{"formula": "ordered WSe1.5S0.5", "sg": "Cm, no. 8", "case": "+3% (100) biaxial strain", "xc": "DFT-LDA", "remark": "doubtful", "conduction-band effective mass [mₑ]": 0.45}
{"formula": "Ta2O5", "sg": "Cmmm", "case": "-0.75% uniaxial strain along [010]", "xc": "GGA-PBEsol", "remark": "doubtful", "conduction-band effective mass [mₑ]": 0.39}
{"formula": "ordered Sn0.5Si0.5O2", "sg": "P21, no. 4", "case": "+3% (001) biaxial strain", "xc": "GGA-PBE", "conduction-band effective mass [mₑ]": 0.63}
{"formula": "ordered Cd0.5Zn0.5S", "sg": "P3m1, no. 156", "case": "under uniaxial strain of +2% in the [0001] direction", "xc": "PBE+D3+U", "conduction-band effective mass [mₑ]": 0.16}
{"formula": "matlockite PbFCl", "case": "biaxially strained by +3% in the (001) plane, cell otherwise fixed", "xc": "DFT-LDA", "conduction-band effective mass [mₑ]": 0.46}
{"formula": "zinc-blende gallium arsenide", "case": "strained +4.5% in shear between [110] and [001]", "xc": "r²SCAN", "conduction-band effective mass [mₑ]": 0.05, "experiment": "unstrained GaAs (zincblende, F-43m): electron mass 0.07 m_e"}
{"formula": "BNbO4", "sg": "I41/amd", "case": "+3% shear strain between [110] and [001]", "xc": "GGA-PBE", "remark": "doubtful", "conduction-band effective mass [mₑ]": 7.78}
{"formula": "W2TeO9", "sg": "Cm, no. 8", "xc": "DFT-LDA", "conduction-band effective mass [mₑ]": 0.54}
{"formula": "ordered Mg0.4Zn0.6O", "sg": "R3m, no. 160", "xc": "GGA-PBEsol", "conduction-band effective mass [mₑ]": 0.22}
{"formula": "GeTe", "case": "sheet, -1.5% biaxial strain in its plane", "xc": "RPBE", "conduction-band effective mass [mₑ]": 0.15}
{"formula": "Ga4Al2P3As3", "sg": "Pm", "xc": "GGA-PBEsol", "remark": "doubtful", "conduction-band effective mass [mₑ]": 0.12}
{"formula": "ZnBe3SSe3", "sg": "R3m, no. 160", "xc": "DFT-LDA", "conduction-band effective mass [mₑ]": 0.42}